| formula | symmetry | theory | result |
|---|---|---|---|
| IrCuZnGa | I-4m2, no. 119 | r2SCAN+rVV10 | calculated VBM–CBM gap 0.0 eV |
| Ca3Au2Hg2Sb4 | P-3m1, no. 164 | r²SCAN | ρ 7.770 g/cm³; mean nearest-neighbour distance 2.914 angstrom; a-axis lattice constant 4.678 angstrom; unit-cell edge length c 15.81 angstrom; average of the 4 shortest interatomic distances from the Hg site 2.902 angstrom |